According to r2SCAN meta-GGA, tetragonal scandium antimonide Sc2Sb(100) (space group P4/nmm) (terminated by Sc2Sb over Sc2Sb) has a magnetic moment within the atomic spheres of the uppermost Sc atoms of 0.30 μB.
According to r2SCAN meta-GGA, the (100) surface of Rb3MnH5 (space group I4/mcm) (ending in Rb over 2 H) has a magnetic moment within the atomic spheres of the uppermost Mn atoms of 3.39 μB.
At the r2SCAN+U level, monoclinic strontium nickel indium oxide Sr3NiInO6(001) (space group C2/c) (terminated by half a plane of Ni over O) shows a magnetic moment within the atomic spheres of the uppermost Ni atoms of 1.51 μB.
At the r2SCAN meta-GGA level, orthorhombic rubidium cobalt sulfide Rb2Co3S4(101) (space group Ibam) (terminated by S over S) shows a magnetic moment within the atomic spheres of the uppermost Co atoms of 2.01 μB.
At the r2SCAN meta-GGA level, the (111) surface of V6MnGa (space group Pm-3) (ending in half a plane of Ga over 3 V) shows a magnetic moment within the atomic spheres of the uppermost V atoms of 1.81 μB and a magnetic moment within the atomic spheres of the uppermost Mn atoms of 2.20 μB.
At the r2SCAN meta-GGA level, monoclinic vanadium telluride V3Te4(20-1) (space group C2/m) (terminated by Te over VTe) shows a magnetic moment within the atomic spheres of the uppermost V atoms of 2.09 μB.
At the r2SCAN+rVV10 level, triclinic Pd(AsF6)2(01-2) (space group P-1) (terminated by half a plane of F over half a plane of F, half a plane of PdAs2, half a plane of F, half a plane of F and 2 F) shows a magnetic moment within the atomic spheres of the uppermost Pd atoms of 1.45 μB.
At the r2SCAN+rVV10 level, monoclinic C6H4Cl2CuN2S(001) (space group P2_1/m) (terminated by 2 H over half a plane of C and C2H2) shows a magnetic moment within the atomic spheres of the uppermost Cu atoms of 0.61 μB.
At the r2SCAN+U level, monoclinic silver zinc nickel fluoride AgZnNiF6(10-2) (space group C2/c) (terminated by F over 2 F, F, AgZnNi and 2 F) shows a magnetic moment within the atomic spheres of the uppermost Ni atoms of 1.62 μB and a magnetic moment within the atomic spheres of the uppermost Ag atoms of 0.45 μB.
At the r2SCAN meta-GGA level, tetragonal Ti-Au compound TiAu2(101) (space group I4/mmm) (terminated by half a plane of Ti over Au) shows a magnetic moment within the atomic spheres of the uppermost Ti atoms of 1.03 μB.
At the r2SCAN+U level, the (021) surface of SrV2O5 (space group Pmmn) (ending in O over O and V) shows a magnetic moment within the atomic spheres of the uppermost V atoms of 0.01 μB.
At the r2SCAN meta-GGA level, the (010) surface of DyCrB4 (space group Pbam) (ending in 2 B over Dy) (remark: 4f moments left out) shows a magnetic moment within the atomic spheres of the uppermost Cr atoms of 1.41 μB.
According to r2SCAN meta-GGA, the (100) surface of CaRhO3 (space group Cmcm) (ending in CaRhO3 over CaRhO3) has a magnetic moment within the atomic spheres of the uppermost Rh atoms of 0.17 μB.
According to r2SCAN meta-GGA, orthorhombic LaFe2AsN(112) (space group Cmcm) (terminated by FeAs over Fe) has a magnetic moment within the atomic spheres of the uppermost Fe atoms of 2.41 μB.
At the r2SCAN meta-GGA level, tetragonal europium palladium silicide EuPd2Si2(001) (space group I4/mmm) (terminated by half a plane of Eu over Si) shows a magnetic moment within the atomic spheres of the uppermost Eu atoms of 6.89 μB.
At the r2SCAN meta-GGA level, monoclinic Zr-Fe compound Zr3Fe(001) (space group C2/m) (terminated by Zr over Zr and Fe) shows a magnetic moment within the atomic spheres of the uppermost Fe atoms of 1.47 μB.